formula  case  theory  remark  result
gaseous AlCl2(NCO)  name: dichloro(isocyanato)aluminium  r2SCAN-D4//ωB97X-D3(BJ)  not checked against measurements  IP_vert 10.69 eV; adiabatic IP 10.66 eV; electron affinity (adiabatic) 1.51 eV; VDE of the anion 2.76 eV
adsorbed Al(N(CH₃)₂)Cl₂ on the mixed Al–Ir-terminated (110) facet of IrAl  -  rev-vdW-DF2  -  maximum Al-Cl bond length within the adsorbate 2.31 angstrom
In-Ga-Zn oxide (amorphous, 5:1:3 metal atomic ratio)  O atom (bonded to 1 In and 3 Zn; 2.88 Å from the defect) at an O vacancy (charge 0; the missing O was bonded to 2 In and 2 Zn; nearest metals In at 1.4 Å, Zn at 1.8 Å, Zn at 2.6 Å, In at 2.6 Å and Zn at 3.1 Å)  HSE06 on r2SCAN geometries  such values missed their lab check; a learned potential made the glass  oxygen-17 quadrupolar coupling C_Q -1.74 MHz
a-Si₃N₄ with 4.3 NH₂/nm² and 4.3 NH/nm²  reaction N-H* + SiPh(OMe)3 → N-SiPh(OMe)2* + MeOH (SiPh(OMe)3 = trimethoxy(phenyl)silane), 1.16 nm² cell, gas at 10 Pa  transition-state theory on rev-vdW-DF2//r2SCAN+rVV10  this method missed its lab check on sticking probabilities; its edge-sharing tetrahedra may be unusually reactive; one patch of a glass that a learned potential made; the adsorbed and transition states count from slightly different forms of the surface; the slab has a lower form  Arrhenius activation energy referenced to the adsorbed state at 250 °C 1.17 eV; base-10 logarithm of the unimolecular rate constant from the adsorbed state in s⁻¹ at 250 °C -0.5
Nb_Mo-V_Te defect pair in a free-standing 2H-MoTe₂ monolayer  -  rev-vdW-DF2  not checked against measurements  pair binding energy (positive if bound) for neutral defects 0.11 eV
rock-salt MgO  vacancy–H complex (V_Mg–Hᵢ), charge 0, spin 1/2, about C4v symmetry, nucleus: Mg with 6 O at 2.01 to 2.23 Å, 2.23 Å from the atom with the most spin  DD-PBE0 on HSE06 geometries  HSE06, which gave the structure, may spread the hole too far  CQ(²⁵Mg) 7.18 MHz; net spin within the atom's Voronoi cell 0.010 electrons
In-Ga-Zn oxide (amorphous, 5:1:6 metal atomic ratio)  O atom (bonded to 2 In and 1 Zn at 1.98 to 2.08 Å), defect-free, quenched sample 3  LAK on r2SCAN geometries  such values missed their lab check; a learned potential made the glass  oxygen-17 quadrupolar coupling C_Q 4.81 MHz
La_Hf at the head-to-tail 90° (011) DW in o-HfO₂ (Pca21)  a twin that exchanges b and c, by the operation (a,c,b), charge -1, defect at (0, 0, 0) of the non-polar parent's cell, one defect per 74 Å² of wall, wall moving with oxygen staying in its cation tetrahedron  HSE06 on r2SCAN+rVV10 geometries  not checked against measurements  barrier to domain-wall motion in the defect-free reference, same wall area 0.060 eV